Calculations on initially bare amorphous Al2O3, after replacing 0.9 O per nm² by 2 Cl each (1.11 nm² cell) with HSE06//r²SCAN+rVV10 (remark: a rebuilt layer, which a real surface needn't reach; one patch of a glass that a learned potential made) yield a valence band edge of the top half of the slab, referenced to the vacuum level of -8.57 eV and an E_CBM − E_vac for the slab's top half of -3.25 eV.

Calculations on hydroxylated monoclinic ZrO2(-111), with 4.5 bridging OH per nm², after replacing 3.0 OH per nm² by Cl (1.33 nm² cell) with r²SCAN+rVV10 yield a valence band edge of the top half of the slab, referenced to the vacuum level of -7.19 eV and an E_CBM − E_vac for the slab's top half of -3.20 eV.

With r²SCAN+rVV10, we obtain for the hydroxylated (010) face of beta-Ga2O3, originally bearing 5.8 terminal and 5.8 bridging OH per square nanometer, of which 2.9 per square nanometer are replaced by bromine (1.37 nm² cell) a valence band edge of the top half of the slab, referenced to the vacuum level of -7.43 eV and an E_CBM − E_vac for the slab's top half of -4.30 eV.

Calculations on 4H-SiC(0001), with one H on each top Si atom, after replacing 1.0 H per nm² by F (0.98 nm² cell) with HSE06//r²SCAN+rVV10 (remark: on the hexagonally stacked one of this polytype's two terraces; r2SCAN+rVV10 missed its lab check on level shifts) yield a valence band edge of the top half of the slab, referenced to the vacuum level of -6.96 eV and an E_CBM − E_vac for the slab's top half of -3.29 eV.

Calculations on a β-Si3N4(0001) slab functionalized with F (6.0 nm⁻²) and NH (6.0 nm⁻²), with HF subsequently adsorbed at 4.0 nm⁻² (1.50 nm² cell) with r²SCAN+rVV10 (remark: a rebuilt layer, which a real surface needn't reach) yield a valence band edge of the top half of the slab, referenced to the vacuum level of -6.47 eV and an E_CBM − E_vac for the slab's top half of -1.24 eV.

With r²SCAN+rVV10, we obtain for initially clean bixbyite Y2O3(111) after adsorption of 3.1 HF/nm² (1.94 nm² cell) a valence band edge of the top half of the slab, referenced to the vacuum level of -5.57 eV and an E_CBM − E_vac for the slab's top half of -1.11 eV.

With HSE06//r²SCAN+rVV10, we obtain for bare m-HfO2(001) in a rearranged geometry after 1:2 exchange of oxygen for chlorine at 0.9 O sites/nm² (1.05 nm² cell) a valence band edge of the top half of the slab, referenced to the vacuum level of -8.91 eV and an E_CBM − E_vac for the slab's top half of -3.06 eV.

With HSE06//r²SCAN+rVV10, we obtain for initially bare GaN(10-10), after adsorbing 9.1 HCl per nm² (0.99 nm² cell) (remark: a rebuilt layer, which a real surface needn't reach) a valence band edge of the top half of the slab, referenced to the vacuum level of -8.18 eV and an E_CBM − E_vac for the slab's top half of -4.56 eV.

Calculations on initially clean bixbyite In2O3(111) after adsorption of 5.1 HBr/nm² (1.78 nm² cell) with HSE06//r²SCAN+rVV10 (remark: a rebuilt layer, which a real surface needn't reach) yield a valence band edge of the top half of the slab, referenced to the vacuum level of -7.66 eV and an E_CBM − E_vac for the slab's top half of -4.60 eV.

With HSE06//r²SCAN+rVV10, we obtain for initially bare (10-10)-oriented AlN after a surface uptake of 9.7 × 10¹⁴ HF/cm² (0.93 nm² cell) (remark: a rebuilt layer, which a real surface needn't reach) a valence band edge of the top half of the slab, referenced to the vacuum level of -7.47 eV and an E_CBM − E_vac for the slab's top half of -1.91 eV.

With HSE06//r²SCAN+rVV10, we obtain for Si0.5Ge0.5(100)-(2×1), with one H on each dimer atom, after replacing 4.9 H per nm² by Br (1.23 nm² cell) (remark: one random arrangement of the alloy; r2SCAN+rVV10 missed its lab check on level shifts) a valence band edge of the top half of the slab, referenced to the vacuum level of -6.12 eV and an E_CBM − E_vac for the slab's top half of -4.38 eV.

Calculations on initially pristine wurtzite-phase ZnO (10-10), with 8.9 O per nm² replaced by S (1.34 nm² cell) with HSE06//r²SCAN+rVV10 (remark: a rebuilt layer, which a real surface needn't reach) yield a valence band edge of the top half of the slab, referenced to the vacuum level of -6.86 eV and an E_CBM − E_vac for the slab's top half of -3.76 eV.

With r²SCAN+rVV10, we obtain for a SiO2(0001) α-quartz slab, initially clean with siloxane termination, following replacement of oxygen by fluorine (4.9 O nm⁻², 2 F for each) (1.44 nm² cell) (remark: a rebuilt layer, which a real surface needn't reach) a valence band edge of the top half of the slab, referenced to the vacuum level of -9.56 eV and an E_CBM − E_vac for the slab's top half of -2.04 eV.

Calculations on initially bare amorphous InGaZnO4, after replacing 0.9 O per nm² by S (1.16 nm² cell) with HSE06//r²SCAN+rVV10 (remark: one patch of a glass that a learned potential made) yield a valence band edge of the top half of the slab, referenced to the vacuum level of -8.07 eV and an E_CBM − E_vac for the slab's top half of -5.07 eV.

With HSE06//r²SCAN+rVV10, we obtain for initially bare MgO(100), after replacing 0.7 O per nm² by 2 Br each (1.41 nm² cell) a valence band edge of the top half of the slab, referenced to the vacuum level of -6.29 eV and an E_CBM − E_vac for the slab's top half of -1.82 eV.

Calculations on initially bare (110)-oriented InP after a surface uptake of 8.2 × 10¹⁴ HF/cm² (1.47 nm² cell) with HSE06//r²SCAN+rVV10 (remark: a rebuilt layer, which a real surface needn't reach; r2SCAN+rVV10 missed its lab check on level shifts) yield a valence band edge of the top half of the slab, referenced to the vacuum level of -6.50 eV and an E_CBM − E_vac for the slab's top half of -4.14 eV.

Calculations on the (101) surface of anatase TiO2, initially clean, following adsorption of 7.8 HF nm⁻² (1.16 nm² cell) with r²SCAN+rVV10 (remark: a rebuilt layer, which a real surface needn't reach) yield a valence band edge of the top half of the slab, referenced to the vacuum level of -8.06 eV and an E_CBM − E_vac for the slab's top half of -5.34 eV.

Calculations on Si(110), with one H on each top Si atom, after replacing 4.8 H per nm² by Br (1.25 nm² cell) with HSE06//r²SCAN+rVV10 (remark: r2SCAN+rVV10 missed its lab check on level shifts) yield a valence band edge of the top half of the slab, referenced to the vacuum level of -5.81 eV and an E_CBM − E_vac for the slab's top half of -4.20 eV.

With HSE06//r²SCAN+rVV10, we obtain for hydroxylated rutile SnO2(110), with 4.7 terminal OH and 4.7 bridging OH per nm², after adsorbing 1.6 HCl per nm² (1.29 nm² cell) (remark: sensitive to the slab's thickness) a valence band edge of the top half of the slab, referenced to the vacuum level of -8.39 eV and an E_CBM − E_vac for the slab's top half of -5.13 eV.

With HSE06//r²SCAN+rVV10, we obtain for initially bare α-MoO3(010), after replacing 5.4 O per nm² by 2 F each (1.29 nm² cell) (remark: a rebuilt layer, which a real surface needn't reach; the slab may be too thin) a valence band edge of the top half of the slab, referenced to the vacuum level of -10.19 eV and an E_CBM − E_vac for the slab's top half of -7.04 eV.